r²SCAN+U+rVV10 run on W₂Cs₃Cl₉ (space group P6₃/mmc) finished: electric field gradient V_zz at W = -1.04 ×10²¹ V/m², (V_xx − V_yy)/V_zz at the W site = 0.05
r2SCAN meta-GGA run on Ir₂BaSi₂ (space group Fddd) finished: average Bader volume of Ba = 24.7 Å³, average Bader volume of Ir = 25.8 Å³, average Bader volume of Si = 13.0 Å³
HSE06 hybrid DFT run on ZrNpN₂Te (space group P2₁/m) finished: calculated direct gap E_g^dir = 1.55 eV
r2SCAN meta-GGA run on TaNb2W3Mo6 (space group Immm) finished: number of 5d electrons per tantalum atom in filled states = 3.9, mean energy of the filled tantalum 5d states measured from the Fermi level = -2.48 eV, number of 4d electrons per niobium atom in filled states = 4.2, mean energy of the filled niobium 4d states measured from the Fermi level = -2.46 eV, number of 5d electrons per tungsten atom in filled states = 4.8, mean energy of the filled tungsten 5d states measured from the Fermi level = -2.67 eV
r²SCAN+U run on WNiCa₂O₆ (space group C2/m) finished: absolute value of the nuclear quadrupole coupling constant of nickel = 4.42 MHz, max. NQR freq. (Ni) = 2.21 MHz, electric field gradient V_zz at W = 4.44 ×10²¹ V/m², (V_xx − V_yy)/V_zz at the W site = 0.99
r2SCAN meta-GGA run on Pt₄Fe₅ (space group I4/mmm) finished: μ_0M = 1.59 T, spin polarization ratio at the Fermi level = -55 %
r2SCAN meta-GGA run on ScMg₂LiS₄ (space group P2/m) finished: formation energy relative to the convex hull = 35 meV/atom, E_coh = 4.42 eV atom⁻¹, density = 2.69 g/cc
r2SCAN meta-GGA run on YWN3 (space group C2/m) finished: E(VB) − E(VB−1) = 0.15 eV
r2SCAN meta-GGA run on C-type indium metaphosphate finished: conduction-band effective mass = 0.59 mₑ
r²SCAN shifted to the HSE06 gap run on Nb₃Cs₄Si₄O₁₇ (space group C2/m) finished: refractive index at 589 nm nearly normal to the ab plane = 0.45, n_b(589 nm) = 1.83, n(589 nm) at 6° from the a axis = 1.88
r2SCAN meta-GGA run on PdNiSrAs₂ (space group I4̄m2) finished: Sr-4d N(E_F) per eV per Sr atom = 0.28, Ni-3d N(E_F) per eV per Ni atom = 0.77, Pd-4d N(E_F) per eV per Pd atom = 0.30, As-4s N(E_F) per eV per As atom = 0.038, As-4p N(E_F) per eV per As atom = 0.34
r2SCAN meta-GGA run on Al₄Au₃Sr₂Si (space group P4̄m2) finished: intraband plasma frequency = 4.89 eV, root mean square (RMS) electron velocity on the Fermi surface = 6.70 ×10⁵ m/s, ρ_0 × λ = 14.5 ×10⁻¹⁶ Ω m², minimum plasma frequency = 3.04 eV, Drude plasma energy (maximum over directions) = 5.59 eV, electrical resistivity times electron mean free path (ρ·λ) for transport along the best axis = 11.2 ×10⁻¹⁶ Ω m²
r2SCAN meta-GGA run on La6PdAu (space group I4/mmm) finished: volume-specific absorption cross-section σ_abs/V of a small sphere in H₂O (400–700 nm) = 17 μm²/μm³, volume-specific absorption cross-section σ_abs/V of a small sphere in H₂O (700–1350 nm) = 3.3 μm²/μm³
r²SCAN+U run on VAl₂F₉ (space group P3̄m1) finished: linear pressure coefficient of E_g = -6.4 meV/GPa, calculated band gap volume deformation potential = 0.82 eV, calculated dE_g^dir/d ln V = 0.58 eV, logarithmic derivative of the magnetic moment with respect to volume = 0.04, incompressibility K = 128 GPa
r2SCAN meta-GGA run on Ga₆AuRu₅ (space group Immm) finished: Ru-4d N(E_F) per eV per Ru atom = 0.48, Au-5d N(E_F) per eV per Au atom = 0.087, Ga-4s N(E_F) per eV per Ga atom = 0.018, Ga-4p N(E_F) per eV per Ga atom = 0.092
r²SCAN+rVV10 run on In₂Te (space group P3̄m1) (remark: metallic, and in good metals electrons carry most of the heat) finished: electronic part of the thermal conductivity (WF law, r2SCAN, 300 K) = 22 W/m-K, K/μ = 1.78, v_l = 2.89 km/s, shear-wave speed c_s = 1.64 km/s, mean sound speed = 1.82 km/s, Θ_D = 174 K, glass limit of κ_lat = 0.35 W/m-K